Within LC-ωPBE-D3(BJ)/SMD//B3LYP-D4, Si–O bond cleavage in Si(OSiH3)F2-OSiH3 (SiO2 cluster model) by HF with H3PO4 in aqueous solution (3 further explicit waters, etchant at 1 mol/L, its parts already together, associative path) (remark: this method missed its lab check; the change with temperature is unreliable) is found to have a lg(k/s⁻¹) per bond from Eyring theory at 80 °C and c(preassociated etchant) = 1 mol/L of 2.6 and a lg(k/s⁻¹) per bond from Eyring theory at 160 °C and c(preassociated etchant) = 1 mol/L of 2.5. Within r2SCAN-D4/SMD//B3LYP-D4, the aqueous reaction Si(NH2)2F-NHSiH3 + F⁻ (Si–N cleavage, SiN_x cluster model) (1 further explicit water, etchant at 1 mol/L, associative path) (remark: this method missed its lab check; the change with temperature is unreliable; with so few waters the separated reactants lie too high, so the etchant seems too reactive; ωB97M-V's Si-N barriers are far below those from measured etch rates) is found to have a log10(k_Eyring/s⁻¹) per bond at 80 °C with 1 mol/L etchant of 0.5. Within PBE0-D3(BJ)/SMD//B3LYP-D4, aqueous-phase scission of the germanium–silicon bond in Ge(SiH3)3-SiH3 (a molecular model for SiGe) by the F⁻ ion (3 further explicit waters, etchant at 1 mol/L, direct path with no adduct) (remark: this method missed its lab check; the change with temperature is unreliable; ωB97M-V's barriers for Ge and SiGe are far above those from measured etch rates) is found to have a log10(k_Eyring/s⁻¹) per bond at 80 °C with 1 mol/L etchant of -16.7. the H3O⁺-assisted cleavage of the Si-O bond in the HSQ model cluster SiH(OSiH3)2-OSiH3 by aqueous HF (3 further explicit waters, etchant at 1 mol/L, its parts already together, associative path) was studied in r2SCAN-D4/SMD//B3LYP-D4 (remark: this method missed its lab check; the change with temperature is unreliable), where its lg(k/s⁻¹) per bond from Eyring theory at 80 °C and c(preassociated etchant) = 1 mol/L equals 0.2. the aqueous cleavage of the Si-N bond of SiF3-N(SiH3)2 (a cluster model of silicon nitride) by HCl (3 further explicit waters, etchant at 1 mol/L, its parts already together, associative path) was studied in ωB97M-V/C-PCM//B3LYP-D4 (remark: this method missed its lab check; the change with temperature is unreliable; ωB97M-V's Si-N barriers are far below those from measured etch rates), where its lg(k/s⁻¹) per bond from Eyring theory at 80 °C and c(preassociated etchant) = 1 mol/L equals 1.6. Within LC-ωPBE-D3(BJ)/SMD//B3LYP-D4, the aqueous reaction between the F⁻ anion and Si(OH)F2-CH2SiH3 (a cluster analogue of SiC or SiCO) that breaks the Si–C linkage (3 further explicit waters, etchant at 1 mol/L, associative path) (remark: this method missed its lab check; the change with temperature is unreliable) is found to have a log10(k_Eyring/s⁻¹) per bond at 80 °C with 1 mol/L etchant of -10.7. the aqueous cleavage of the Si-F bond of Si(OSiH3)(OH)2-F (a cluster model of fluorinated SiO2) by OH⁻ (3 further explicit waters, etchant at 1 mol/L, associative path) was studied in ωB97M-V/C-PCM//B3LYP-D4 (remark: this method missed its lab check; the change with temperature is unreliable), where its log10(k_Eyring/s⁻¹) per bond at 80 °C with 1 mol/L etchant equals 6.1. the aqueous cleavage of the Ge-N bond of Ge(OH)3-NHGeH3 (a cluster model of germanium oxynitride) by HF2⁻ (3 further explicit waters, etchant at 1 mol/L, associative path) was studied in ωB97M-V/C-PCM//B3LYP-D4 (remark: this method missed its lab check; the change with temperature is unreliable), where its log10(k_Eyring/s⁻¹) per bond at 80 °C with 1 mol/L etchant equals 6.0. Within PBE0-D3(BJ)/SMD//B3LYP-D4, the aqueous cleavage of the Sn-O bond of Sn(OH)3-OSi(OH)3 (a cluster model of a silicate of Sn) by H2O2 (keeping its O-O bond) (3 further explicit waters, etchant at 1 mol/L, a path on which the metal first binds the new group) (remark: this method missed its lab check; the change with temperature is unreliable; the metal has fewer neighbors than in many solids, so may react far more easily than its film; the metal may hold too few waters; ωB97M-V's barriers on metals are below measured ones; forms with a further bridge, which can be much lower, were left out) is found to have a log10(k_Eyring/s⁻¹) per bond at 80 °C with 1 mol/L etchant of 5.7. Within r2SCAN-D4/SMD//B3LYP-D4, HF attack on a Sc(OH)2(H2O)-OSc(OH)2(H2O) cluster representing Sc2O3 with Sc–O bond rupture in aqueous medium (3 further explicit waters, etchant at 1 mol/L, a path on which the metal first binds the new group) (remark: this method missed its lab check; the change with temperature is unreliable; the metal has fewer neighbors than in many solids, so may react far more easily than its film; the metal may hold too few waters; ωB97M-V's barriers on metals are below measured ones; forms with a further bridge, which can be much lower, were left out) is found to have a log10(k_Eyring/s⁻¹) per bond at 80 °C with 1 mol/L etchant of 5.6. the wet-etch reaction in which aqueous NH2O⁻ breaks the Si-Si bond of silicon modeled as a SiH(SiH3)2-SiH3 cluster (3 further explicit waters, etchant at 1 mol/L, associative path) was studied in DLPNO-CCSD(T)/CBS//B3LYP-D4 plus ωB97M-V/SMD solvation (remark: this method missed its lab check; the change with temperature is unreliable), where its log10(k_Eyring/s⁻¹) per bond at 80 °C with 1 mol/L etchant equals -0.7. Ta–N bond cleavage in TaO(OH)2-NHTaO(OH)2 (a cluster model of an oxidized tantalum nitride surface) by HF in aqueous solution (3 further explicit waters, etchant at 1 mol/L, a path on which the metal first binds the new group) was studied in PBE0-D3(BJ)/SMD//B3LYP-D4 (remark: this method missed its lab check; the change with temperature is unreliable; B3LYP-D4 and ωB97M-V disagree, so the saddle may be misplaced; a lower path may exist; the metal has fewer neighbors than in many solids, so may react far more easily than its film; the metal may hold too few waters; ωB97M-V's barriers on metals are below measured ones; forms with a further bridge, which can be much lower, were left out), where its log10(k_Eyring/s⁻¹) per bond at 80 °C with 1 mol/L etchant equals -6.1.